Simulation summary

Ag8 Ge4 Hg3 Ru1 S8 Te8 (space group C2, No. 5)
functional: r²SCAN+rVV10
magnetization M: 0.00 μB per atom

Fe3 Ge1 Mn2 (space group I4_1/amd, No. 141)
functional: r2SCAN
magnetization M: 2.40 μB per atom

Ge1 Na1 P1 (space group P6_3mc, No. 186)
functional: r²SCAN+rVV10
magnetization M: 0.00 μB per atom

VOCl (space group Pmmn)
functional: r2SCAN
magnetization M: 0.00 μB per atom